hexagonal gallium(III) nitride, B-on-Ga substitution next to a Zn-on-Ga substitution, q = 0, S = 1/2, approximately C1 symmetry; DFT-HSE06; integrated spin density summed over all B sites: 0.00 electrons; integrated spin density summed over all Ga sites: -0.01 electrons; integrated spin density summed over all N sites: 1.01 electrons; integrated spin density summed over all Zn sites: 0.00 electrons
amorphous In-Ga oxide (In:Ga = 2:1), O atom (bonded to 2 In and 2 Ga; 2.32 Å from the defect) at an O vacancy (charge +2; the missing O was bonded to 2 In and 2 Ga; nearest metals In at 1.8 Å, Ga at 2.1 Å, In at 2.2 Å, Ga at 2.6 Å and Ga at 3.4 Å); DFT-r2SCAN (remark: not checked against measurements; a learned potential made the glass; includes a lasting rearrangement of the glass; without the cell's charged background, about 0.2 eV higher per unit of positive charge; with the core hole its sign may differ); initial-state oxygen 1s core-electron binding energy minus its mean value in the film without defects: 0.30 eV; change in the atom's initial-state O 1s binding energy on introducing the defect: -0.10 eV
silicon carbodiimide nitride (space group Aea2), K-on-Si substitution; DD-RSH-CAM (remark: a charge may not be stable); (+/0) charge transition level above the VBM: 2.37 eV; (+/0) charge transition level below the CBM: 5.08 eV; (0/-) charge transition level above the VBM: 2.44 eV; (0/-) charge transition level below the CBM: 5.02 eV
slab model of the tetragonal Hf0.5Zr0.5O2 (101) surface (P42/nmc, free-standing, 6 cation layers), indexed on a 3.6 × 3.6 × 5.2 Å cell, Hf and Zr in alternate planes, with 2 H2O taken up on each face, doped with 1 Sr for Hf and 1 O vacancy per 45 Å² cell, dopants in the middle layers; r2SCAN+rVV10 (remark: not checked against measurements; sensitive to the arrangement of H); mean change on doping in the bond vectors of cation layer 1, counted from the face with the higher vacuum level before doping: 0.18 Å; mean change on doping in the bond vectors of cation layer 2, counted from the face with the higher vacuum level before doping: 0.35 Å; mean change on doping in the bond vectors of cation layer 3, counted from the face with the higher vacuum level before doping: 0.56 Å; mean change on doping in the bond vectors of cation layer 4, counted from the face with the higher vacuum level before doping: 0.43 Å; mean change on doping in the bond vectors of cation layer 5, counted from the face with the higher vacuum level before doping: 0.12 Å; mean change on doping in the bond vectors of cation layer 6, counted from the face with the higher vacuum level before doping: 0.08 Å
ruthenium aluminide (space group Pm-3m), atomic Cl adsorbate on the (110)-oriented surface, (5 4 -1) vicinal without reconstruction, 10.9 Å wide terraces separated by steps running along [1-11], step-bound Cl with bonds to 1 edge Ru and 1 terrace Ru, Cl–Cl spacing 10.3 Å along the step; DFT-PBEsol; z − z(unrelaxed step edge): 0.14 Å; lateral position relative to the bulk-terminated step edge (lower-terrace side positive): 2.48 Å; shortest Cl-Ru interatomic distance: 2.43 Å
gaseous InH, name: indium monohydride; G0W0@ωB97X-D3(BJ)//ωB97X-D3(BJ); electron binding energy of occupied level 1, numbered downward from the highest with degenerate levels taken together: 8.0 eV
monoclinic hafnia, S-on-O substitution next to a Sn-on-Hf substitution, charge +1, spin 1/2, on the O site with 3 Hf at a mean 2.08 Å, about C1 symmetry, nucleus: Sn with 5 O at 2.01 to 2.22 Å and 1 S at 2.33 Å, part of the defect, 2.33 Å from the atom with the most spin; r2SCAN on HSE06 geometries (remark: this charge is never the stable one; the isotropic part lacks core polarization); isotropic component of the tin-119 hyperfine tensor: 11.0 MHz; ¹¹⁹Sn dipolar hyperfine coupling T (A∥ = a_iso + 2T): -9.38 MHz
free-standing (001) slab of monoclinic (P21/c) ZrO2 with 6 cation layers, 2×1 cell, bare, doped with 2 N for O and 1 O vacancy per 54 Å² cell, dopants in the middle layers; LDA on r2SCAN+rVV10 geometries (remark: not checked against measurements; the doped film is only metastable); reaction energy for N doping by NH3 with H2O given off: 3.100 eV per N; absolute change on doping in the vacuum-level difference between the two faces: 0.13 eV
bare Mo(110), band of the antisymmetric deformation of CH3 bonded to three Mo (the higher in wavenumber of 2 such; one mode per cell) at the reacting site after the step InMe3 → InMe2* + Me*, 1.1 nm² cell; DFT-PBEsol (remark: such values missed their lab check in r2SCAN+rVV10; the product may have lower forms); band position (harmonic approximation): 1248 cm-1
a 3-layer stack of GaS in AbbA BccB CbbC stacking, sites lettered from the bottom, anions in capitals; optB86b-vdW (remark: not checked against measurements; this method probably binds layers somewhat too strongly); Eb per interface: 19.17 meV/Å²
AlN(0001) slab with a mixed top termination of 75% Al–OH and 25% Al–H2O, C atom (bonded to 3 H and N; one of 8 alike) of intact adsorbed Hf(NMe2)4, coverage = 1.00/nm2; HSE06 ΔSCF on r2SCAN+rVV10 geometries (remark: not checked against measurements; the slab has an unscreened polarization field; the surface is metastable, as it has a lower form; at best metastable, as a reacted form is lower); C 1s core-level shift (CLS) vs. C bonded to 3 H and N in gas-phase TDMAH, averaged over 8 such atoms: -0.63 eV
reaction CHC* → CH* + C* on Ru/Si-terminated CsCl-type RuSi(110) precovered with 14.4 Si per nm², surface cell area 0.97 nm²; optB88-vdW//rev-vdW-DF2 (remark: the same calculation in rev-vdW-DF2 missed its lab check on clean surfaces' barriers; the surface itself rearranges); transition-state energy relative to that on the clean surface, both referenced to the gas phase: -0.02 eV
amorphous In-Ga-Zn-O (In:Ga:Zn = 2:1:1), In atom (neighbours O at 2.10, 2.14, 2.15, 2.16 and 2.17 Å; nearest metal Zn at 3.14 Å; 3.8 Å from the defect) at interstitial H (charge +1; as a hydroxyl; nearest metals Zn at 2.5 Å, In at 2.6 Å, Zn at 2.7 Å, Ga at 2.9 Å and Zn at 2.9 Å); HSE06 ΔSCF on r2SCAN geometries (remark: not checked against measurements; a learned potential made the glass; includes a lasting rearrangement of the glass; without the cell's charged background, about 0.2 eV higher per unit of positive charge); XPS chemical shift ΔEb of the In 3d level relative to its mean in the defect-free film: 0.12 eV
Ga3AlP4 (space group P-43m), interstitial Fe, an ordered alloy, in the growth that favours it most, with chemical potentials relative to the elements of -0.09 eV for Fe; r2SCAN with HSE06 band edges (remark: a lower state may be missing; an unsure finite-size correction; not checked against measurements); formation energy at the VBM for charge state +3: 1.13 eV
Hf0.5Zr0.5O2 (polar orthorhombic, Pca2_1) co-doped with Al on 6.25% and Ti on 3.12% of cation sites, with charge-compensating vacancies on 1.56% of the O sublattice, σ = 0, single SQS configuration, Zr15Hf14Al2TiO63; r2SCAN+rVV10; mean Bader net atomic charge on aluminum: 2.59 e; mean Bader net atomic charge on hafnium: 2.73 e; mean Bader net atomic charge on zirconium: 2.68 e; mean Bader net atomic charge on titanium: 2.35 e; mean Bader net atomic charge on oxygen: -1.37 e
amorphous SiO2 with 4.1 OH groups/nm², Cl atom (in Cl3Ta; bonded to Ta; accepting an H bond from O; Cl-Ta 2.37 Å) of the adsorbed product of the step O-H* + O-TaCl4* → (O)2TaCl3* + HCl (earlier: TaCl5 binds at O-H and loses Cl as HCl), coverage = 0.69/nm2; HSE06 ΔSCF on r2SCAN+rVV10 geometries (remark: not checked against measurements; one small patch, and a learned potential made the glass; the surface is metastable, as it has a lower form; the product may have lower forms); Cl 2p3/2 core-level shift vs. the mean of the 5 Cl atoms bonded to Ta in gas-phase TaCl5: -1.09 eV
W-doped Σ5 (001) twist grain boundary of fcc Rh, solute concentration per unit boundary area: 1.38 nm⁻²; DFT-r2SCAN (remark: this method missed its lab check); min. E_seg, E(most stable segregation site) − E(most stable site in bulk Rh): -0.17 eV
the reaction OCHCH2CO* → CHCH2CO* + O* on Ir(100); r2SCAN+rVV10//rev-vdW-DF2 (remark: not checked against measurements); surface reaction energy ΔE, each adsorbate in its own cell: -0.22 eV
Cl on O's site in amorphous InGaZnO4 (cooled at 270 K/ps); DD-PBE0 (remark: a learned potential made the glass; not checked against measurements); standard deviation over sites of the Fermi level, counted upwards from the conduction band minimum, at which the ion takes two electrons and parts into a neutral O vacancy and a distant ion (charge +1): 0.39 eV
amorphous In-Ga-Zn oxide (In:Ga:Zn = 2:1:3), O atom (bonded to 3 In and 1 Zn; 2.92 Å from the defect) at an O vacancy holding one H (charge -1; as H on metal; the missing O was bonded to 3 In; nearest metals In at 2.1 Å, In at 2.6 Å, In at 2.6 Å, Ga at 2.6 Å and Ga at 3.1 Å); DFT-r2SCAN (remark: not checked against measurements; a learned potential made the glass; the structure isn't a minimum in HSE06; it may ionize in a larger cell; metals trap two of the electrons, and in HSE06 such forms are almost never as stable as charge +1; without the cell's charged background, about 0.2 eV higher per unit of positive charge; with the core hole its sign may differ); initial-state oxygen 1s core-electron binding energy minus its mean value in the film without defects: -0.04 eV; change in the atom's initial-state O 1s binding energy on introducing the defect: -0.08 eV
tetragonal (P42/nmc) Hf0.5Zr0.5O2 with Be on 3.12% of the cation sites and compensating vacancies on 1.56% of the O sites, clamped to the polar phase's (001) plane at -2% biaxial strain, in its own lowest orientation, one quasi-random Zr16Hf15BeO63 cell; DFT-PBEsol (remark: the same calculation in r2SCAN+rVV10 missed its lab check); energy referenced to the polar Pca21 film: 9.8 meV per formula unit
CH3 adlayer on the Al-terminated Ni2Al3(10-11) surface, surface cell area 1.21 nm²; r2SCAN+rVV10//rev-vdW-DF2 (remark: not checked against measurements); mean adsorption energy per adsorbate at 10.8 per nm² (negative values mean binding): -1.83 eV
rhenium (space group P63/mmc), vacancy-mediated migration of Nb, on the Re sublattice, in a pair with one Re vacancy; PBEsol on r2SCAN geometries (remark: the same calculation in r2SCAN missed its lab check on differences between solutes); activation energy for diffusion including vacancy formation, thermal equilibrium vacancies: 4.91 eV; diffusion activation energy at constant vacancy concentration: 1.42 eV
a shorted capacitor of polar (Pca21) Hf0.5Zr0.5O2 (001) between Mo(110) electrodes, 8 cation planes thick, ordered alloy, bcc Mo strained to fit the film, abrupt single-domain model, polarization counted from cubic fluorite, with Mo in place of all the outermost cations and 1 O added for each outermost cation at its top interface, polarized toward the top interface; RPBE on r2SCAN+rVV10 geometries (remark: not checked against measurements); Ez in the film (+z along the out-of-plane polarization): 3.6 MV/cm